According to r²SCAN on r²SCAN+rVV10 geometries, a surface O atom (bonded to H and 2 Al, and to Zr of the adsorbate; donating an H bond to O; 0.1 Å above the adsorbate-free surface's top heavy atom) beside the adsorbed product of the step O-H* + Zr(NEtMe)4 → O-Zr(NEtMe)3* + HNEtMe on α-Al2O3 (0001) (hydroxylated, bridging OH: 15.3 nm⁻²) (surface concentration Γ = 0.73 nm⁻²) (remark: the product may have lower forms) has a Bader charge on O in the ground state of -1.49 e and a Bader charge of O with the core hole (hole charge included) of -0.92 e.
At the r²SCAN on r²SCAN+rVV10 geometries level, an O atom (bonded to C and Hf; accepting an H bond from N; one of 4 alike) of intact adsorbed Hf(OMe)4 on amorphous Si2N2O surface bearing 1.7 NH2, 3.4 OH and 3.4 NH nm⁻² (surface concentration Γ = 0.85 nm⁻²) (remark: one small patch, and a learned potential made the glass; the surface is metastable, as it has a lower form) shows a Bader charge on O in the ground state of -1.23 e, a Bader charge of O with the core hole (hole charge included) of -0.70 e, a Bader electron gain ΔN of the adsorbate in response to core ionization (overestimates the transferred charge) of 0.09 and a spread of initial-state O 1s binding-energy shifts over like sites (maximum minus minimum) of 0.33 eV.
At the DFT (r2SCAN) level, a missing O atom neighboring F on the O site in cubic scandium oxide (charge state -1) (remark: leaves out electrons in basins with no nucleus) shows a Bader charge of one O atom 3.8 Å from the defect center of -1.39 e, a Bader charge of one Sc atom 4.1 Å from the defect center of 1.91 e, a Bader charge of one O atom 4.2 Å from the defect center of -1.40 e, a Bader charge of one O atom 4.3 Å from the defect center of -1.40 e, a Bader charge of one Sc atom 4.7 Å from the defect center of 1.92 e and a Bader charge of one O atom 5.2 Å from the defect center of -1.38 e.
According to r²SCAN on r²SCAN+rVV10 geometries, a surface O atom (bonded to 2 Ga, and to Mo of the adsorbate; 0.2 Å below the adsorbate-free surface's top heavy atom) beside reacted MoF6 (split into F4Mo (on Ga and O) and 2 × F (on Ga)) on clean β-Ga2O3(010) slab (surface concentration Γ = 0.73 nm⁻²) (remark: the surface is metastable, as it has a lower form; other products may be lower; less sure, as electrons probably drifted into a level that the hole pulls down) has a Bader charge of O with the core hole (hole charge included) of -0.70 e.
At the r²SCAN on r²SCAN+rVV10 geometries level, an O atom (bonded to C, and to Hf of the surface) of intact adsorbed HCOOH on pristine (001) facet of m-HfO2 (surface concentration Γ = 0.95 nm⁻²) (remark: the surface is metastable, as it has a lower form; at best metastable, as a reacted form is lower; a bond of the surface opens) shows a Bader charge on O in the ground state of -1.28 e, a Bader charge of O with the core hole (hole charge included) of -0.73 e and a Bader electron gain ΔN of the adsorbate in response to core ionization (overestimates the transferred charge) of 0.35.
According to DFT (r2SCAN), Zr on the In site neighboring Al on the In site in bixbyite indium oxide in Ia-3, #206 (charge state +1, on the In site with 6 O neighbors at 2.18 Å and the In site with 6 O neighbors at 2.13–2.23 Å) has a Bader charge of one O atom 0.8 Å from the defect center of -1.40 e, a Bader charge of one O atom 2.4 Å from the defect center of -1.37 e, an O Bader charge (mean of 2 atoms, 2.5 Å from defect centre) of -1.31 e, a Bader charge of one O atom 2.6 Å from the defect center of -1.38 e, a Bader charge of one In atom 2.7 Å from the defect center of 1.92 e and a Bader charge of one O atom 2.9 Å from the defect center of -1.38 e.
At the r²SCAN on r²SCAN+rVV10 geometries level, a surface O atom (bonded to Zr, and to Zr of the adsorbate; accepting an H bond from O; 0.4 Å above the adsorbate-free surface's top heavy atom) beside the adsorbed product of the step O-Zr(NMe2)3* → O-Zr(NMe2)(NMeCH2)* + HNMe2 (earlier: Zr(NMe2)4 binds at O-H and loses NMe2 as HNMe2) on hydroxylated monoclinic ZrO2(-111) surface (4.5 bridging OH/nm²) (surface concentration Γ = 0.75 nm⁻²) (remark: the product may have lower forms) shows a Bader charge on O in the ground state of -1.25 e and a Bader charge of O with the core hole (hole charge included) of -0.76 e.
According to DFT (r2SCAN), O bound to the Si vacancy in nickel monosilicide in Pnma, #62 (O coordinated by 1 Si and 3 Ni) has a Bader charge on O of -1.36 e and a Bader atomic volume of oxygen of 10.9 Å3.
At the r²SCAN on r²SCAN+rVV10 geometries level, an O atom (in C4H10AlO3; bonded to 2 O) of the adsorbed product of the step O-AlEt2* + O3 → O-AlEt(CH2CH2-OOOH)* (earlier: AlEt3 monomer binds at O-H and loses Et as C2H6) on α-cristobalite SiO2(101) with 4.9 single silanols per nm² (coverage 0.61 per nm²) (remark: the product may have lower forms) shows a Bader charge on O in the ground state of -0.05 e.
According to r²SCAN on r²SCAN+rVV10 geometries, a surface O atom (bonded to H and 2 Zn; donating an H bond to O; 0.1 Å above the adsorbate-free surface's top heavy atom) beside intact adsorbed C2H4 on hydroxylated wurtzite ZnO(0001), with 5.6 bridging OH per nm² (coverage 0.92 per nm²) (remark: the slab has an unscreened polarization field; a bond of the surface opens) has a Bader charge on O in the ground state of -1.28 e and a Bader charge of O with the core hole (hole charge included) of -0.81 e.
At the DFT (r2SCAN) level, O on the P site neighboring O on the P site in zinc-blende gallium phosphide in F-43m, #216 (charge -2, atom: O with 3 Ga at 1.88 to 2.01 Å, part of the defect) shows a ground-state Bader charge of O of -1.17 e.
At the r²SCAN on r²SCAN+rVV10 geometries level, a surface O atom (bonded to 3 Mo, and to Ti of the adsorbate; 0.1 Å above the adsorbate-free surface's top heavy atom; one of 2 alike) beside reacted Ti(OiPr)4 (split into C9H21O3Ti (on Mo and O) and C3H7O (on Mo)) on Mo(110) with one threefold-site O atom per two top-layer Mo atoms (2×1 periodicity) (surface concentration Γ = 0.55 nm⁻²) (remark: other products may be lower) shows a Bader charge on O in the ground state of -1.18 e, a Bader charge of O with the core hole (hole charge included) of -0.80 e and a spread of initial-state O 1s binding-energy shifts over like sites (maximum minus minimum) of 0.14 eV.
According to DFT (r2SCAN), Ga on the Hf site neighboring C on the O site in HZO in Pc, #7 (polar o-phase, (001) planes stacked Hf/Zr/Hf/Zr, q = +3, O site with 2 × d(Zr–O) of 2.04–2.16 Å and 1 × d(Hf–O) of 2.13 Å) has a Bader charge of one O atom 3.9 Å from the defect center of -1.34 e, a Bader charge of one O atom 5.0 Å from the defect center of -1.32 e and a Bader charge of one O atom 5.3 Å from the defect center of -1.31 e.
At the DFT (r2SCAN) level, an O atom (bonded to 3 Al at 1.74 to 1.93 Å; 2.8 Å from the defect's centre; 3.1 Å into the amorphous Al2O3 from the electrode's outer plane) at H on O's site (1.0 Å outside the electrode's outer plane) in a stack of amorphous Al2O3 between Mo(110) electrodes with 6.2 more O per nm² (remark: one small model of the interface; the stack has a lower, rebuilt form) shows a Bader charge on O in the ground state of -1.72 e and an increase in electron population on the core-hole atom from states within about 1 eV of the Fermi energy of -0.01.
According to r²SCAN on r²SCAN+rVV10 geometries, an O atom (bonded to Mo, and to Si of the surface; O-Mo 1.83 Å, O-surface Si 1.74 Å) of intact adsorbed MoO2Cl2 on bare Si(100), with buckled dimers (p(2×2)) (coverage 0.85 per nm²) (remark: at best metastable, as a reacted form is lower) has a Bader charge on O in the ground state of -1.27 e.
At the r²SCAN on r²SCAN+rVV10 geometries level, an O atom (in C3H7AlO; bonded to C and Al) of the adsorbed product of the step O-H* + O-AlMe(OiPr)* → (O)2Al(OiPr)* + CH4 (earlier: AlMe2(OiPr) monomer binds at O-H and loses Me as CH4) on (0001)-oriented hexagonal La2O3 with a hydroxylated surface carrying 10.0 OH sites per nm² (surface concentration Γ = 0.83 nm⁻²) (remark: one of several forms of this termination; the surface is metastable, as it has a lower form; the product may have lower forms; a little less sure, as it converged slowly) shows a Bader charge of O with the core hole (hole charge included) of -0.78 e and a Bader electron gain ΔN of the adsorbate in response to core ionization (overestimates the transferred charge) of 0.14.
According to DFT (r2SCAN), Sb on the Ge site neighboring Ga on the Ge site in tetragonal germanium dioxide (charge 0, atom: O with 1 Ge at 1.87 Å, 1 Sb at 1.93 Å and 1 Ga at 1.96 Å, 1.9 Å from the defect) has a ground-state Bader charge of O of -1.29 e and a Bader charge difference Δq of O (defective minus pristine crystal) of 0.00 e.